First-principles data

## NaSbF$_{6}$ in Fm$\bar{3}$m
r2SCAN+rVV10 results
bulk modulus B: 28 GPa

## Bi$_{7}$Ge$_{8}$NbTe$_{20}$ in Cm
r2SCAN+rVV10 results
bulk modulus B: 31 GPa

## DyTcFe in Imma
DFT-r2SCAN results
bulk modulus B: 130 GPa

## LaIr$_{5}$Si$_{2}$ in Immm
DFT-r2SCAN results
bulk modulus B: 229 GPa

## Zr$_{2}$Ni$_{2}$As$_{3}$ in C2/m
DFT-r2SCAN results
bulk modulus B: 138 GPa

## B$_{2}$S$_{2}$O$_{9}$ in C2
r2SCAN+rVV10 results
bulk modulus B: 42 GPa

## CaNi$_{4}$B$_{4}$ in P4$_{2}$/n
DFT-r2SCAN results
bulk modulus B: 187 GPa

## SrAl2Te4 in P4/nbm
r2SCAN+rVV10 results
bulk modulus B: 29 GPa

## TaWB in Cmcm
DFT-r2SCAN results
bulk modulus B: 295 GPa

## YPt3Al2 in Imma
DFT-r2SCAN results
bulk modulus B: 156 GPa

## BaY2MgO5 in Immm
r2SCAN+rVV10 results
bulk modulus B: 141 GPa

## MgSi in P2$_{1}$/m
DFT-PBEsol results
bulk modulus B: 63 GPa

## ScSbTe3 in P21/m
r2SCAN+rVV10 results
bulk modulus B: 28 GPa

## Ca$_{5}$Al$_{5}$Sn in P$\bar{6}$m2
DFT-r2SCAN results
bulk modulus B: 46 GPa

## CaZrNi2As2 in P-3m1
DFT-r2SCAN results
bulk modulus B: 109 GPa

## NiGa$_{31}$Sb$_{24}$As$_{8}$ in Cm
r2SCAN+rVV10 results
bulk modulus B: 60 GPa

## Zn2SiTe4 in I-4
r2SCAN+rVV10 results
bulk modulus B: 40 GPa

## Y$_{2}$MgGe$_{2}$ in Cmmm
DFT-r2SCAN results
bulk modulus B: 66 GPa

## Ruddlesden-Popper Ba$_{3}$Zr$_{2}$S$_{7}$ in I4/mmm
r2SCAN+rVV10 results
bulk modulus B: 67 GPa

## Ni$_{7}$UO$_{2}$(BO$_{4}$)$_{2}$(BO$_{3}$)$_{2}$ in Pnnm
r2SCAN+U results
bulk modulus B: 179 GPa

## Sc$_{4}$SbTe$_{4}$ in C2/m
DFT-r2SCAN results
bulk modulus B: 48 GPa

## PrTh in R-3m
DFT-r2SCAN results
bulk modulus B: 42 GPa

## Ca$_{3}$Pt$_{2}$Cu in Pnma
DFT-r2SCAN results
bulk modulus B: 55 GPa

## Ag8In8NTe15 in C2
DFT-r2SCAN results
bulk modulus B: 42 GPa

## Zr$_{5}$Ge$_{3}$ in P6$_{3}$/mcm
r2SCAN+rVV10 results
bulk modulus B: 131 GPa

## GdHg5 in P-62m
DFT-r2SCAN results
bulk modulus B: 54 GPa

## LiTa$_{5}$Ru$_{6}$ in Immm
DFT-r2SCAN results
bulk modulus B: 248 GPa

## CaB$_{2}$C$_{6}$ in Amm2
DFT-r2SCAN results
bulk modulus B: 139 GPa

## Y$_{2}$CuGe in Amm2
DFT-r2SCAN results
bulk modulus B: 78 GPa

## CdSb2O4 in P42/mbc
DFT-r2SCAN results
bulk modulus B: 43 GPa

## Ca2In in Pnma
r2SCAN+rVV10 results
bulk modulus B: 31 GPa

## Y$_{7}$HfSi$_{8}$O$_{28}$ in P1
DFT-r2SCAN results
bulk modulus B: 146 GPa